Simulation summary

With r2SCAN, we obtain for Cr3Si-type V<sub>3</sub>Pt (uniaxial strain ∥ [110]: +1.5%) a wavenumber of the lowest-lying optical phonon at the Brillouin zone centre (negative if imaginary) of 87.60 cm-1.
Calculations on Na2K (P63/mmc) with PET-OMAD-S (machine-learned potential) yield a wavenumber of the lowest-lying optical phonon at the Brillouin zone centre (negative if imaginary) of 32.28 cm-1.
Calculations on PbZn<sub>4</sub>S<sub>2</sub>Se<sub>3</sub> (R3m) (cell parameters taken from HgZn<sub>4</sub>S<sub>2</sub>Se<sub>3</sub>) with r2SCAN yield a wavenumber of the lowest-lying optical phonon at the Brillouin zone centre (negative if imaginary) of -32.09 cm-1.
Calculations on Y<sub>4</sub>Au<sub>3</sub>Li (P4/mmm) (under biaxial strain of +2.4% in the (001) plane) with HSE06 yield a wavenumber of the lowest-lying optical phonon at the Brillouin zone centre (negative if imaginary) of 34.50 cm-1.
Calculations on AgCuCdSnSeS3 (P1) (+1.5% biaxial strain in the (010) plane) with PBEsol yield a wavenumber of the lowest-lying optical phonon at the Brillouin zone centre (negative if imaginary) of 45.85 cm-1.
With r2SCAN, we obtain for ordered In<sub>0.25</sub>Ga<sub>0.75</sub>P<sub>0.25</sub>Sb<sub>0.75</sub> (P3m1) (uniaxial strain ∥ [0001]: -1%) a wavenumber of the lowest-lying optical phonon at the Brillouin zone centre (negative if imaginary) of 30.82 cm-1.
Calculations on CsTiO<sub>6</sub>I (P312) with r2SCAN yield a wavenumber of the lowest-lying optical phonon at the Brillouin zone centre (negative if imaginary) of 55.53 cm-1, an average high-frequency dielectric constant of 3.311, a n<sub>∞</sub> (orientational average) of 1.819 and a n<sub>e</sub> − n<sub>o</sub> of -0.337.
With MACE-MPA-0 (machine-learned potential), we obtain for KYSSe (R3m) a wavenumber of the lowest-lying optical phonon at the Brillouin zone centre (negative if imaginary) of 95.27 cm-1.
With HSE06, we obtain for Ca<sub>2</sub>TaNO<sub>3</sub> (Cmcm) a wavenumber of the lowest-lying optical phonon at the Brillouin zone centre (negative if imaginary) of -160.0 cm-1.
With SevenNet-l3i5 (machine-learned potential), we obtain for AuCuGa2Se4 (I-4) a wavenumber of the lowest-lying optical phonon at the Brillouin zone centre (negative if imaginary) of 17.25 cm-1.
With r2SCAN, we obtain for Co<sub>4</sub>Rh (I4/m) (under biaxial strain of +1% in the (001) plane) a wavenumber of the lowest-lying optical phonon at the Brillouin zone centre (negative if imaginary) of 173.1 cm-1.
With r2SCAN, we obtain for SrMgSb (I4/mmm) (4 GPa) a wavenumber of the lowest-lying optical phonon at the Brillouin zone centre (negative if imaginary) of 69.71 cm-1.